DFT results

## chalcopyrite BeGeAs2
DFT-HSE06 results
computed band gap E_g: 1.28 eV

## Hf2TcIn [No. 123]
r²SCAN+rVV10 results
shear elastic modulus: 75 GPa
E-modulus: 192 GPa

## CaY2Te4 [No. 10]
r²SCAN+rVV10 results
hydrogenic donor binding energy: 37.7 meV
effective Bohr radius of a hydrogenic donor: 12.8 Å
static relative permittivity ε_r screening a point charge: 14.3

## InP3 [No. 166], (0001) surface
RPBE results
ΔE_H (RPBE): -0.04 eV
ΔE_S (RPBE): 0.22 eV
hydrogen adsorption energy minus sulfur adsorption energy calculated with the RPBE functional: -0.26 eV

## In2SiS3 [No. 2], interstitial O atom
the study of a defect in DD-RSH-CAM (with r²SCAN+rVV10's lattice and size correction) results
DD-RSH-CAM acceptor ionisation energy of the defect, measured from the valence band edge: 0.78 eV
depth of the deepest CTL from the closest band edge (DD-RSH-CAM functional): 0.78 eV

## Mn2Co3Ge [P-3m1]
DFT-r2SCAN results
magnetic moment: 1.50 μB/atom

## Nb2Fe3Ir [P63/mmc], no spin
DFT-r2SCAN results
formation energy: 0.02 eV/atom

## Hf2GaN [P63/mmc], dilute Cu solute
DFT-r2SCAN results
solution energy of Cu: 0.54 eV
Cu solution enthalpy at saturation: 0.73 eV
ΔV_rel(Cu): -0.7 Å^3
solution enthalpy difference (at saturation minus from the element): 0.19 eV

## Ti2TcOs [Fm-3m]
r²SCAN+rVV10 results
formation energy: -0.69 eV/atom

## BiFeSb14Te24 [No. 8]
r²SCAN+rVV10 results
formation energy: -0.13 eV/atom

## Nb5Al [No. 65]
DFT-r2SCAN results
density ρ: 7.71 g/cc
decomposition energy (negative if stable): 43 meV/atom
E_coh per atom: 6.09 eV/atom
density of states at the Fermi energy: 0.84 per eV per atom

## Cu16Hg7MnGe8S32 [No. 8]
DFT-r2SCAN results
bulk modulus B_0: 76 GPa

## Cu2MgIn2S5 [No. 122]
DFT-HSE06 results
computed band gap E_g: 1.60 eV

## Ca8HgZnFe6Si16O48 [C2], gap: HSE06, wavelength: 589, thickness: 500
an independent-particle absorption spectrum (r²SCAN+U, shifted to HSE06's gap) results
computed absorption onset relative to the band gap: 1.52 eV
RI at 589 nm: 1.77
refractive-index anisotropy at 589 nm: 0.030

## Sn2GeSi [I-42d]
r²SCAN+rVV10 results
atomic volume: 27.6 A^3/atom

## YHfN2 [R-3m], dilute Re solute
DFT-r2SCAN results
solution energy of Re: 2.62 eV
Re solution enthalpy at saturation: 2.62 eV
ΔV_rel(Re): -4.4 Å^3

## KBS2 [No. 167], (10-11) surface
band alignment in G0W0 (on r²SCAN's bands) results
remark: about 1.0 eV less on a face of like energy
ionization energy (G0W0): 6.99 eV
depth of the G0W0 conduction band minimum below the vacuum level at the most stable surface: 2.11 eV

## AgZnGaSe3 [No. 21]
DFT-HSE06 results
computed band gap E_g: 1.29 eV

## ZrCuGa2 [No. 123]
DFT-r2SCAN results
magnetic moment: 0.00 μB/atom

## K2CuP [No. 63]
r²SCAN+rVV10 results
atomic volume: 25.4 A^3/atom

## Sr2CuSi3 [Fmmm], (010) surface
DFT-r2SCAN results
surface energy γ: 1.19 J m-2

## CaCo3(P2O7)2 [No. 14]
r²SCAN+U results
shear elastic modulus: 51 GPa
E-modulus: 132 GPa

## Ca5Ta4O15 [P-3c1]
DFT-r2SCAN results
electron polaron level depth (E_CBM − ε_pol): 1.17 eV
energy gain on self-trapping of an excess electron: 0.35 eV
self-trapping energy E_ST of an electron polaron on a metal or metalloid atom: 0.35 eV

## NiAl2O4 [No. 62]
r²SCAN+U results
computed minimum vertical gap between the valence and conduction bands: 3.33 eV

## 9R-BaMnO3, (10-11) surface
DFT-r2SCAN results
remark: on (10−11), with the saddle 0.85 eV below the gas
kinetic barrier to dissociative adsorption of H2O gas with the r2SCAN meta-GGA: 0.00 eV

## Y2PdZn [No. 38]
DFT-r2SCAN results
computed band gap E_g: 0.00 eV

## PbGe2I6 [No. 166], interstitial H atom
the study of a defect in DD-RSH-CAM (with r²SCAN+rVV10's lattice and size correction) results
DD-RSH-CAM acceptor ionisation energy of the defect, measured from the valence band edge: 1.41 eV
depth of the deepest CTL from the closest band edge (DD-RSH-CAM functional): 1.38 eV
E_C − E_D of interstitial hydrogen (DD-RSH-CAM): 1.38 eV
ΔE_form(H_i, q = +1, E_F = E_VBM) from DD-RSH-CAM with a H2(g) reservoir: 0.35 eV

## fluorite-type AuGa2, (100) surface
DFT-r2SCAN results
surface energy γ: 0.86 J m-2

## NbTe5 [No. 63], spin polarisation off
r²SCAN+rVV10 results
computed band gap E_g: 0.00 eV

## RbCu4S3 [No. 123], (001) surface
DFT-r2SCAN results
work function Φ: 1.32 eV

## Sr3Al2O6 [No. 139]
the study of doping limits (r²SCAN, against HSE06's band edges) results
E_CBM − E_pin for n-type doping: 0.61 eV
E_F − E_V at the p-type doping limit: 0.41 eV

## Ba5Ga5Sb [P-6m2]
DFT-r2SCAN results
atomic volume: 30.9 A^3/atom